First-principles data

formula  symmetry  case  theory  remark  result
orthorhombic Hg$_{2}$Cd$_{3}$S$_{2}$Te$_{3}$  Imm2  on the lattice of Hg2Zn3S2Te3  HISS  -  calculated energy band gap 1.14 eV
cubic LiNbRhGa  F$\bar{4}$3m  -  PET-MAD-S 1.6+D3(BJ) (machine-learned potential)  -  cell volume per atom 14.0 Å³ per atom
rhombohedral Mg$_{2}$Zn$_{3}$O$_{5}$  R3m  -  MACE-MPA-0 (machine-learned potential)  without LO-TO splitting  ω$_{max}$(Γ) 563 1/cm
monoclinic PbZn$_{2}$SeTe$_{2}$  Cm  on the lattice of PbCd2SeTe2  HISS  -  calculated energy band gap 1.91 eV
cubic NbMnRuIr  F$\bar{4}$3m  +1% biaxial strain in the (111) plane  HSE  -  cell volume per atom 15.2 Å³ per atom
tetragonal MoRuSi  I4mm  -  PET-OMat-S (machine-learned potential)  -  ΔH$_{f}$ -0.38 eV/atom
rhombohedral Ca$_{2}$Mg$_{3}$Pd  R$\bar{3}$m  -  SevenNet-l3i5 (machine-learned potential)  without LO-TO splitting  ω$_{max}$(Γ) 274 1/cm
orthorhombic Al$_{4}$N$_{3}$As  Pmm2  -  DFT-LDA  doubtful: it includes the strain energy of another functional's geometry  ΔH$_{f}$ -1.17 eV/atom
NbPt3  Pm-3m  -  DFT-LDA  -  ΔH$_{f}$ -0.54 eV/atom
tetragonal CdSiBi$_{2}$  I$\bar{4}$2d  -  PET-OMat-S (machine-learned potential)  without LO-TO splitting  ω$_{max}$(Γ) 280 1/cm
cubic HfPtSi  F$\bar{4}$3m  +2% uniaxial strain along [001]  PBE0  -  calculated energy band gap 2.44 eV
Al2Pt  I4/mcm  on the lattice of Al2Cu  optB86b-vdW  -  mean density of states in a window of roughly ±0.4 eV centred on E$_{F}$ 0.315 states/eV per atom